Calculated properties

Within r²SCAN+rVV10//rev-vdW-DF2, the reaction RuO(EtCp)* → RuO* + (EtCp)* on Ru(0001) (remark: the same calculation in rev-vdW-DF2 missed its lab check; DFT didn't follow the whole path) is found to have an activation barrier from the adsorbed reactant of 1.14 eV.

Within r²SCAN+rVV10//rev-vdW-DF2, MoBr₂(ads) → MoBr(ads) + Br(ads) on the Mo(321) surface (remark: the same calculation in rev-vdW-DF2 missed its lab check) is found to have an activation barrier from the adsorbed reactant of 0.04 eV.